DFT results

interstitial O near the interface of amorphous HfO2 on amorphous In2O3 (0.3 Å into the amorphous HfO2 from interface 2, bonded to 1 Hf + 2 O at charge +2, bonded to 3 Hf at charge -2) was studied in HISS (remark: one site in one model; a metastable level in HSE06; includes a wider rearrangement of the stack; not converged with the cell's size; its depth differs with its charge; the same calculation in HSE06 missed its lab check), where its (-1/-2) charge transition level above the VBM of amorphous In2O3 equals 1.81 eV.